Calculated properties

Task: estimate the r2SCAN+rVV10 result for O-deficient, Gd-doped monoclinic Hf0.25Zr0.75O2 (P21/c), 6.25% of cation sites holding Gd and 1.56% of O sites empty for charge neutrality (zero pressure, one Zr23Hf7Gd2O63 SQS) (remark: not checked against measurements).
Answer: average ion-clamped dielectric constant ε_∞ 4.73

Q: What does r2SCAN with semicore states give for a Zn atom (bonded to 4 O at 1.93 to 2.02 Å) (the higher in coupling of 2 such) in amorphous In-Ga-Zn oxide (In:Ga:Zn = 1:3:6) (defect-free, quenched sample 5) (remark: such values missed their lab check; a learned potential made the glass)?
A: The QCC C_Q for Zn-67 is 27.4 MHz.

Q: What does TASK give for O vacancy with added Se near the amorphous Al2O3/amorphous InGaZnO4 interface (a-InGaZnO4 side of interface 1, d = 0.2 Å) (remark: one site in one model; a metastable level in HSE06; includes a wider rearrangement of the stack; the same calculation in HSE06 missed its lab check)?
A: The trap energy E_T − E_V for the +1/0 transition, with respect to the a-InGaZnO4 valence band is 1.17 eV.

Task: estimate the r2SCAN+rVV10 result for layered hexagonal Zn0.67Mg0.33O (flatness imposed) with an S content of 8.33% on the anion sublattice (zero pressure, one Zn32Mg16O44S4 SQS).
Answer: V per cation 23.47 Å^3 and axial ratio c/a 1.292

Q: What does TASK give for the N_O centre near the interface of Al2O3-capped GaN(0001) (z = 1.1 Å into the a-Al2O3 from interface 1, GaN Ga face (0001) against amorphous Al2O3, coordinated by 2 Al and 1 Ga) (remark: one site in one model; includes a wider rearrangement of the stack; not converged with the cell's size; the same calculation in HSE06 missed its lab check)?
A: The effective U for charge state +4 is 0.81 eV.

Task: estimate the r2SCAN result for W in Pm-3n (A15 crystal, shear plane (011), shear direction [100], cell otherwise free to relax).
Answer: d(W–W) (most elongated W–W bond, shear strain γ = 0%) 2.823 Å, d(W–W) (most elongated W–W bond, shear strain γ = 1.4%) 2.836 Å, d(W–W) (most elongated W–W bond, shear strain γ = 3.5%) 2.855 Å, d(W–W) (most elongated W–W bond, shear strain γ = 7%) 2.887 Å, d(W–W) (most elongated W–W bond, shear strain γ = 10.5%) 2.920 Å and d(W–W) (most elongated W–W bond, shear strain γ = 14%) 2.952 Å

Task: estimate the ωB97M-V//r2SCAN+rVV10 result for the reaction O-InMe(dmp)* + H2O → O-In(OH)(dmp)* + CH4 (co-reactant's ligand exchange; following O-H* + InMe2(dmp) → O-InMe(dmp)* + CH4; the grafted In is bonded to two OH of the surface; dmp = 3-dimethylaminopropyl) on (010)-oriented β-Ga2O3 with a hydroxylated surface, 5.8 terminal and 5.8 bridge-bonded OH per nm² (slab model with a 1.37 nm² lateral cell) (remark: r2SCAN+rVV10 missed its lab check on barriers; a higher saddle may lie on the way; the barrier may be largely the molecule's release from another site).
Answer: activation energy from the adsorbed state 1.56 eV, transition-state energy relative to the separated reactants 0.73 eV and E_b,rev referenced to the adsorbed products 1.59 eV

Task: estimate the HSE06 on r2SCAN geometries result for an O atom (bonded to 2 In, 1 Ga and 1 Zn; 3.62 Å from the defect) at an O vacancy (charge +2; the missing O was bonded to 3 In and 1 Ga; nearest metals In at 2.0 Å, In at 2.2 Å, Ga at 2.4 Å, In at 2.8 Å and Zn at 3.6 Å) in amorphous InGaZnO4 of low density (4.75 g/cm³) (remark: such values missed their lab check; a learned potential made the glass; includes a lasting rearrangement of the glass).
Answer: ¹⁷O C_Q 3.07 MHz

Task: estimate the PBEsol on HSE06 geometries result for the Ta_Hf-La_Hf complex in ferroelectric orthorhombic HfO2 (charge -3, spin 1/2, about C1 symmetry, nucleus: O with 4 Hf at 2.13 to 2.26 Å, 3.67 Å from the atom with the most spin) (remark: the electron may be partly the host's own).
Answer: isotropic hyperfine parameter a for ¹⁷O -4.64 MHz, ¹⁷O dipolar hyperfine coupling T (A∥ = a_iso + 2T) -1.44 MHz, ¹⁷O quadrupolar coupling constant C_Q -1.57 MHz and N↑ − N↓ in the atom's Voronoi cell 0.022 electrons

Task: estimate the HSE06 result for Ta on Al's site in wurtzite AlN in P63mc (charge +1, spin 1/2, about Cs symmetry, nucleus: Al with 4 N at 1.86 to 1.93 Å, 2.99 Å from the atom with the most spin, mean of 2 alike) (remark: the isotropic part lacks core polarization).
Answer: ²⁷Al Fermi contact coupling A_iso 7.40 MHz and b(²⁷Al) = (A_∥ − A_iso)/2 0.47 MHz

Task: estimate the r2SCAN+rVV10 result for a gain peak (mostly the C-H stretch of CH bonded to two C and Ir) in the infrared difference spectrum (after less before, reacting groups only, field normal to the surface, 20 cm-1 line width) of the step O-H* + Ir(EtCp)(cod) → O-Ir(cod)* + EtCpH (cod = 1,5-cyclooctadiene) on hydroxylated α-cristobalite SiO2(101) (single silanols, 4.9 OH/nm²) (computational cell 1.6 nm² in area) (remark: such values missed their lab check in r2SCAN+rVV10; the product may have lower forms).
Answer: band position (harmonic approximation) 3081 cm⁻¹

Q: What does rev-vdW-DF2//r2SCAN+rVV10 give for the etch step COF2(g) → COF (on 2 Si) + F (on 1 Si) (COF2 breaking its C-F bond) on clean Si(100) p(2×2) with asymmetric dimers (periodic surface cell, 1.18 nm² in area) (remark: not checked against measurements; the path starts from an adduct; the saddle covers only a later part of the step)?
A: The activation energy from the adsorbed state is 0.36 eV and the transition-state energy relative to the separated reactants is -1.09 eV.

Task: estimate the HSE06 ΔSCF on r2SCAN+rVV10 geometries result for a Hf atom (in C9H24HfN3; bonded to 3 N, and to 2 O of the surface) of the adsorbed product of the step O-H* + Hf(NEtMe)4 → O-Hf(NEtMe)3* + HNEtMe on La2O3(0001) (hexagonal, hydroxylated, 10.0 OH/nm²) (areal coverage of 0.83 per square nanometer) (remark: its lab check passed, but had no case like this; one of several forms of this termination; the surface is metastable, as it has a lower form; its calibration, in a metal, may not carry over; the product may have lower forms; a little less sure, as it converged slowly; less sure for a transition metal in a compound).
Answer: Hf 4f7/2 core ionization energy (relative to the vacuum level of the surface with no adsorbate, calibrated using one experimental peak) 18.80 eV

Q: What does RPBE at r2SCAN's lattice give for the F_i-Cd_Ga complex in wurtzite GaN (charge -1, C1 but nearly Cs symmetry, local vibrational mode: the 2nd highest of 8, mostly of atoms other than the defect's F)?
A: The harmonic wavenumber ν̃ is 784 cm⁻¹.

Task: estimate the B3LYP-D4/C-PCM result for the Si(OH)3-NHSi(NH2)3 cluster (model of Si3N4) at the intermediate of aqueous Si-N bond cleavage by HF (3 further explicit waters, etchant at 1 mol/L, associative path; at this point: adduct).
Answer: r(Si–N_leaving) 2.013 Å, interatomic distance between Si and F in the new bond 1.709 Å and angle between the newly bound group and the leaving group at the reaction center 176 degrees

Q: What does PBEsol give for W at the Cu(111)/TaN(0001) coincidence interface with Ta-terminated WC-type TaN (Γ = 1/0.66 atoms/nm², 4:3 interface supercell, twisted by 30°, TaN lattice strained -0.6% and -0.6%) (remark: the same calculation in r2SCAN missed its lab check; an idealized interface, with no sites tried inside the TaN; the conductor would break within itself first)?
A: The Rice-Wang embrittlement energy per solute atom, signed negative for embrittlers and positive for cohesion enhancers, solute ending up on the Cu fracture surface is 1.03 eV.

Q: What does optB88-vdW//rev-vdW-DF2 give for the dissociation of adsorbed TiCl into adsorbed Ti and Cl on the Al-terminated Al3Ti(110) surface precovered with 10.7 C per nm² (slab area 1.4 × 10⁻¹⁴ cm² per cell) (remark: the same calculation in rev-vdW-DF2 missed its lab check on clean surfaces' barriers; the layer has a lower arrangement that the search missed; the surface itself rearranges; may include a further rebuilding of the surface)?
A: The transition-state destabilization relative to the clean surface, both energies referenced to the gas (positive = less stable) is -2.95 eV.

Q: What does rev-vdW-DF2 give for SiH3Br* → SiH3* + Br* on the Si/Ti-terminated C54-TiSi2(131) surface (lattice parameters a < b < c) (remark: this method missed its lab check; the saddle has no imaginary mode on a rigid slab; it probably has a faster way to split; the saddle is mainly another motion than the bond's breaking)?
A: The reaction barrier measured from the adsorbed reactant is 0.46 eV and the transition-state energy relative to the gas-phase reactant is -1.22 eV.

Task: estimate the optB88-vdW on rev-vdW-DF2 geometries result for an ordered monolayer of the carboxylic acid C13H26O2 (R-COOH → RCOO* + H*, R = dodecyl, H* on a surface anion) on bare rutile TiO2(110) (2.61 molecules per nm², 1 per cell) (remark: not checked against measurements; sensitive to the slab's thickness).
Answer: energy change per molecule on reaction of the gas with the uncoated surface (negative if energy is released) -3.08 eV

Q: What does HSE06-D3(BJ)//r2SCAN+rVV10 give for the ligand transfer F* + Al(C2H5)3 → C2H5* + AlF(C2H5)2, which hands C2H5 to a top Al atom (originally bonded to 3 O and 3 F) on fluorinated α-Al2O3(0001), with 15.3 F per nm² (1.37 nm² cell) (remark: r2SCAN+rVV10 missed its lab check on barriers; a surface atom is also pulled from its site; the product has a lower form)?
A: The overall activation energy with desorption included, taken as the largest climb from any state to a later one is 2.75 eV.

Q: What does DD-r2SCAN give for the Zr_Sc-Zr_Sc complex in cubic Sc2O3 in Ia-3 (lowest-energy configuration for each charge state) (remark: not checked against measurements)?
A: The relaxation volume at charge -1, Fermi level at the top of the valence band is 8.5 Å^3 and the relaxation volume ΔV_rel of the -1 charge state, Fermi energy at the conduction band edge is 7.2 Å^3.

Q: What does harmonic transition-state theory on r2SCAN+rVV10//rev-vdW-DF2 give for the reaction SiH3N(CH3)2* → N(CH3)2* + SiH3* on Ni/Si-terminated NiSi(111) precovered with 0.6 iPr-dad per nm² (1.54 nm² cell, iPr-dad: 1,4-diisopropyl-1,4-diazabutadiene) (remark: the same calculation in rev-vdW-DF2 missed its lab check on clean surfaces' barriers; an adsorbed state may be short-lived; may be too fast, as any rise to the separated fragments isn't counted)?
A: The log10 k_f(200 °C) in s⁻¹ is 12.8, the log10 k_f(300 °C) in s⁻¹ is 12.8 and the log10 k_f(400 °C) in s⁻¹ is 12.8.

Task: estimate the r2SCAN+rVV10//rev-vdW-DF2 result for the reaction 1/2 Ni(s) + CH3CH2I(g) → 1/2 NiI2(s) + 3/4 C(s) + 5/4 CH4(g) (remark: not checked against measurements).
Answer: electronic energy change of the reaction, ΔE -1.40 eV, reaction free energy ΔG(T = 200 °C, p_i = 1 bar for each gas) -1.42 eV, reaction free energy ΔG(T = 300 °C, p_i = 1 bar for each gas) -1.42 eV and reaction free energy ΔG(T = 400 °C, p_i = 1 bar for each gas) -1.42 eV

Q: What does TASK give for a Si vacancy with added 2 H near the interface of Si2N2O on Si(001) (3.5 Å into the Si from interface 1) (remark: one site in one model; includes a wider rearrangement of the stack; a broken-symmetry spin state; the same calculation in HSE06 missed its lab check)?
A: The 0/-1 trap level above the silicon valence band edge is 0.53 eV.

Task: estimate the DD-PBE0 on HSE06 geometries result for the point defect Ag_Sn in tetragonal rutile SnO2 (charge -1, spin 1, about D2h symmetry, nucleus: Sn with 6 O at 2.02 to 2.08 Å, 3.71 Å from the atom with the most spin, mean of 4 alike).
Answer: N↑ − N↓ in the atom's Voronoi cell 0.001 electrons

Task: estimate the RPBE result for Cl GB diffusion, Σ13 (510)[001] symmetric tilt boundary in bcc Mo (remark: the same calculation in r2SCAN missed its lab check).
Answer: energy of Cl in the substitutional position above its ground-state configuration there 0.00 eV and excess energy of interstitial or interstitialcy Cl over the most favorable Cl state there 0.26 eV

Task: estimate the DD-r2SCAN result for the v_In-Ga_In complex in bixbyite In2O3 in Ia-3 (first In site 6-coordinate by O, mean 2.19 Å, second In site 6-coordinate by O, mean 2.19 Å, spin-only moments 1 μB (charge -2) and 0 μB (charge -3), charge -3 in a higher-lying local minimum) (remark: one charge is never the lowest (negative U); such values missed their lab check).
Answer: relaxation energy in charge state -2, from the equilibrium geometry of charge state -3 1.30 eV, mean number of phonons emitted (Huang–Rhys factor) on relaxing in charge state -2 from the charge -3 geometry 43, effective mode energy in charge state -2, one-dimensional -2/-3 configuration coordinate 27 meV, relaxation energy in charge state -3, from the equilibrium geometry of charge state -2 1.40 eV, mean number of phonons emitted (Huang–Rhys factor) on relaxing in charge state -3 from the charge -2 geometry 42 and effective mode energy in charge state -3, one-dimensional -2/-3 configuration coordinate 30 meV

Task: estimate the rev-vdW-DF2 result for Al(CH3)2* + ZrI4* → Al(CH3)2I* + ZrI3* over Al-terminated ZrAl3(110) in the D0_23 structure (remark: this method missed its lab check; close to its periodic image, so may depend on the cell's size; only an estimate, as no saddle converged).
Answer: activation barrier with respect to the separately adsorbed reactants 0.56 eV

Q: What does r2SCAN give for ZnO in P63mc (wurtzite structure, in compression along [2-1-10], other stresses relaxed)?
A: The transverse strain perpendicular to the loading direction and to [0001] at 12% compressive strain is 4.9 %.

Task: estimate the r2SCAN result for the v_N-Mg_B complex in hexagonal BN (at the measured lattice, charge -2, atom: N with 2 B at 1.38 Å and 1 Mg at 1.92 Å, 1.9 Å from the defect) (remark: the vacancy's electrons may be shared out unevenly).
Answer: ground-state Bader charge of N -2.20 e and Δq_Bader(N) relative to the pristine bulk 0.02 e

Task: estimate the rev-vdW-DF2 result for the band of the scissor of NH2 bonded to Si (2 modes per cell) at the reacting site after the step N-H* + SiPh(OMe)3 → N-SiPh(OMe)2* + MeOH on β-phase Si3N4 (0001) surface with areal densities of 6.0 NH2/nm² and 6.0 NH/nm² (computational cell 1.5 nm² in area) (remark: such values missed their lab check in r2SCAN+rVV10; the product may have lower forms).
Answer: intensity-weighted centroid of the harmonic frequencies 1479 cm⁻¹

Q: What does DD-PBE0 on HSE06 geometries give for the N_O-F_O complex in baddeleyite (ZrO2) (q = +1, S = 1/2, 3-fold and 3-fold coordinated O sites with mean Zr–O distances of 2.09 and 2.09 Å, approximate C1 symmetry) (remark: this charge is never the stable one)?
A: The net unpaired spin on all fluorine atoms combined is 0.00 electrons, the net unpaired spin on all nitrogen atoms combined is 0.85 electrons, the net unpaired spin on all oxygen atoms combined is 0.16 electrons and the net unpaired spin on all zirconium atoms combined is -0.01 electrons.